DFT results

According to HSE06+D3(BJ), a neutral I vacancy in Cs3BrI2 (Cmmm) (24-atom cell) has a calculated widest gap near the Fermi level of 3.732 eV, a calculated gap between filled and empty levels of 0.452 eV, a net spin moment of the cell of 1 μB and a largest spin moment on one atom of 0.010 μB. In experiments on unstrained PbI2 (hexagonal, P-3m1), the band gap is 2.3 eV (300 K, direct). At the DFT-LDA level, 2H-lead iodide (ε_biaxial = -0.75%, strain plane (0001)) shows a calculated widest gap near the Fermi level of 1.997 eV and a calculated gap between filled and empty levels of 1.997 eV.